Calculations on the gas-phase reaction GeHMe3 → GeHMe2 + Me with ωB97M(2)//PBE0-D3(BJ) yield a bond strength as the dissociation enthalpy at T = 298 K of 340.9 kJ/mol.
Calculations on the gas-phase EI fragmentation pathway ZrCl4(NH3) + e⁻ → ZrCl3(NH3) + Cl⁺ + 2e⁻ with PBE0-D3(BJ)//ωB97X-D3(BJ) (remark: not checked against measurements) yield a thermochemical threshold E_th(0 K) of 17.70 eV.
Calculations on carbon-site silver (Ag_C) in 4H-SiC (Wyckoff 2b site, 4-fold coordinated by Si, mean neighbour distance 1.88 Å) with DD-RSH-CAM (remark: less sure for a partly filled d or f shell; a lower state may be missing) yield a transition level ε(+2/+1) measured from the VBM of 1.81 eV, a transition level ε(+2/+1) measured down from the CBM of 1.53 eV, a transition level ε(+1/0) measured from the VBM of 2.40 eV, a transition level ε(+1/0) measured down from the CBM of 0.94 eV, a transition level ε(0/−1) measured from the VBM of 2.87 eV and a transition level ε(0/−1) measured down from the CBM of 0.47 eV.
With RPBE//r2SCAN+rVV10, we obtain for the reaction 1/2 H2(g) → H(surface) on monolayer H-terminated Si(110) (one H per top Si atom) after uptake of a further 4.8 H atoms per nm² (cell area 1.25 nm²) (remark: r2SCAN+rVV10 missed its lab check on metals; a rebuilt layer, which a real surface needn't reach) a coverage-averaged reaction energy, 0 → this coverage of 0.13 eV and an average reaction energy from 3.2 per nm² to this coverage of 0.05 eV.
Calculations on the band of the symmetric N-H stretch of hydrogen-bonded NH2 bonded to Al (one mode per cell) at the reacting site after the step N-H* + Hf(NMe2)4 → N-Hf(NMe2)3* + HNMe2 on AlN(10-10), with one NH2 on each top Al and one H on each top N (0.9 nm² cell) with DFT-PBEsol (remark: the product may have lower forms) yield a d_avg of the bonds involved in the stretching mode of 1.031 angstrom.
With HSE06 + Boltzmann transport with a constant mean free path, we obtain for Nb2CS2 in R-3m (geometry optimized at the r²SCAN level) (remark: not checked against measurements; without dispersion, so weakly bound layers or chains may lie too far apart) a [ρ(B) − ρ(0)]/ρ(0) (orbital, B ⊥ J, mean of three axes, Bλ = 100 T nm) of 1.5 %, a [ρ(B) − ρ(0)]/ρ(0) (orbital, B ⊥ J, mean of three axes, Bλ = 1000 T nm) of 54 %, a longitudinal Lorentz-force magnetoresistance Δρ/ρ_0 (three-axis mean, B × mean free path = 100 T nm) of 0.78 % and a longitudinal Lorentz-force magnetoresistance Δρ/ρ_0 (three-axis mean, B × mean free path = 1000 T nm) of 21 %.
Calculations on a surface O atom (bonded to O and 3 Zr; 2.7 Å below the adsorbate-free surface's top heavy atom) beside reacted XeF2 (split into Xe (with no bond to the surface) and 2 × F (on Zr)) on hydroxylated (-111) surface of monoclinic ZrO2 with 4.5 bridging OH groups per nm² (coverage = 0.75/nm2) with r2SCAN on r2SCAN+rVV10 geometries (remark: other products may be lower) yield a ground-state partial charge on O from Bader analysis of -0.76 e and a Bader atomic charge q(O) in the core-hole final state, hole charge counted of -0.46 e.
Calculations on hafnium-site titanium (Ti_Hf) in polar orthorhombic HfO2 in Pca21 (net spin moment: 1 μB for charge +1, 0 μB for charge 0) with DD-r2SCAN + one-dimensional multiphonon theory with HSE06 coupling (remark: the same atoms are lower as another defect; from an extrapolated curve; near or past the s-wave limit, so it only shows fast capture; such values missed their lab check badly, and real capture can be far faster) yield a direct multiphonon hole capture cross-section at 300 K, charge state 0 of 2.5e-14 cm².